Calculations on Hf5Rh4Cu (space group P4/mmm, no. 123) with r2SCAN yield a n(Hf 5d) per atom summed over filled states of 2.9, an occupied Hf 5d band center relative to the Fermi level of -3.05 eV, a n(Rh 4d) per atom summed over filled states of 8.3, an occupied Rh 4d band center relative to the Fermi level of -3.43 eV, a n(Cu 3d) per atom summed over filled states of 9.6 and an occupied Cu 3d band center relative to the Fermi level of -3.48 eV.

With r2SCAN, we obtain for Sc2OsRh (space group Fm-3m, no. 225) an ε2^inter(0.5 eV) of 14, an ε2^inter(0.75 eV) of 6.8, an ε2^inter(1 eV) of 17, an ε2^inter(1.25 eV) of 15, an ε2^inter(1.5 eV) of 18 and an ε2^inter(2 eV) of 9.2.

With r2SCAN + spin-orbit coupling, we obtain for hafnium pyrophosphate (space group P-1, no. 2) a VB spin splitting of 0.00 meV, a spin-splitting parameter α of the valence band of 0.00 eV Å, a spin splitting of the conduction band of 0.00 meV and a spin-splitting strength α in the conduction band of 0.00 eV Å.

With r2SCAN, we obtain for YbSc3(BO3)4 (space group P-1, no. 2) a valence band effective density of states Nv at room temperature of 7.6e+19 cm^-3, a spacing between the uppermost valence band and the next one of like spin of 0.12 eV and an energy separation between the spin-up and spin-down valence-band maxima of 0.30 eV.

With r2SCAN, we obtain for tetragonal silicon disulfide (space group I-42d, no. 122) a mean Bader atomic volume of silicon of 5.9 Å3 and a mean Bader atomic volume of sulfur of 30.6 Å3.

With r2SCAN, we obtain for Zr4RhAg (space group P4/mmm) an elastic stiffness constant C11 of 181 GPa, an elastic stiffness constant C12 of 96.6 GPa, an elastic stiffness constant C13 of 97.8 GPa, an elastic stiffness constant C33 of 156 GPa, an elastic stiffness constant C44 of 62.5 GPa and an elastic stiffness constant C66 of 42.4 GPa.

With r2SCAN+U+rVV10, we obtain for Mn3In2F8 (space group C2/m, no. 12) a net magnetic moment μ of 0.00 μB per atom.

With HSE06, we obtain for KLi2AgBr4 (space group I-42m) a calculated Eg of 4.45 eV.

Calculations on Ba3TeO6 (space group R-3) with r2SCAN yield a nearest-neighbour Te–O distance of 1.94 Å and a nearest-neighbour Ba–O distance of 2.57 Å.

With r2SCAN+rVV10 shifted to the HSE06 gap, we obtain for ordered Cs0.5Rb0.5GdTe2 (space group P-6m2, no. 187) a calculated blueshift of the absorption onset from the bandgap of 0.33 eV, a lowest photon energy with direct absorption coefficient α_dir ≥ 10 μm⁻¹ of 2.75 eV, an absorption coefficient at 589 nm from direct transitions of 0.32 per μm and a η_max of an ideal 0.5 μm thick solar cell (direct transitions only) of 15.3 %.

With r2SCAN, we obtain for NiIr2Zn3 (space group Cmmm, no. 65) an EFG tensor eigenvalue Vzz for Ni of 1.14 ×10²¹ V/m², an EFG asymmetry parameter η at the Ni site of 0.87, a modulus of the nickel nuclear quadrupole coupling e²Qq/h of 4.48 MHz and a maximum nickel nuclear quadrupole resonance (NQR) frequency of 2.51 MHz.

With r2SCAN+rVV10, we obtain for C12H16Br2CuN4O2 (space group P-1, no. 2) an elastic stiffness constant C24 of 0.5 GPa, an elastic stiffness constant C25 of 2.4 GPa, an elastic stiffness constant C26 of 1.1 GPa, an elastic stiffness constant C34 of -3.0 GPa, an elastic stiffness constant C35 of 2.8 GPa and an elastic stiffness constant C36 of -1.9 GPa.